First-principles data

Within r2SCAN+rVV10 with HSE06 band edges, the tetragonal TiGa₃ (101)/tetragonal Sr₄P₂O (001) contact (remark: this method failed a lab check: a barrier's change between two metals on one substrate) is found to have an n-SBH of 0.46 eV and a p-SBH of 1.44 eV.
Within r2SCAN with HSE06 band edges, MoAl5 on Ge(111) (remark: this method failed its lab check) is found to have an n-SBH of 0.68 eV and a p-SBH of -0.03 eV.
the orthorhombic PtSi (011)/cubic Si (111) contact was studied in r2SCAN+rVV10 with HSE06 band edges (remark: this method failed a lab check: a barrier's change between two metals on one substrate), where its n-SBH equals 0.84 eV and its p-SBH equals 0.28 eV. In experiments on PtSi on Si, the Schottky barrier for electrons is 0.84 eV (single crystal, (100) face, 298 K, n-type Si, ideality factor 1.02, I-V) and the Schottky barrier for holes is 0.22 eV (p-type Si, infrared detector diode).
Within r2SCAN with hybrid band edges, the Nd₀.₉Si₀.₁O₁.₅₅/GaN insulator-semiconductor interface (remark: a learned potential made the glass; this method failed a lab check: barrier for electrons; 4f levels left out) is found to have a conduction band offset ΔE_c (positive if lower in GaN) of 1.884 eV.